Calculated properties

When the reaction O-H* + Hf(MeCp)2Me(OMe) → O-Hf(MeCp)2Me* + MeOH (Hf(MeCp)2Me(OMe) = methoxo(methyl)bis(methylcyclopentadienyl)hafnium) on (0001) face of 4H-SiC with a single OH on every outermost silicon (supercell area of 0.98 nm²) is calculated with r2SCAN+rVV10 (remark: on the hexagonally stacked one of this polytype's two terraces), the Hf-O distance of the bond formed in the reaction, in the product geometry is 2.12 Å.

When the reaction O-H* + HfCp(NMe2)3 → O-Hf(NMe2)3* + CpH (HfCp(NMe2)3 = (cyclopentadienyl)tris(dimethylamido)hafnium) on hydroxylated h-La2O3(0001) with 10.0 OH nm⁻² (supercell area of 1.20 nm²) is calculated with r2SCAN+rVV10 (remark: other bonds change too; the slab has a lower form; the surface has many forms, and lower ones may exist), the Hf-O distance of the bond formed in the reaction, in the product geometry is 1.91 Å.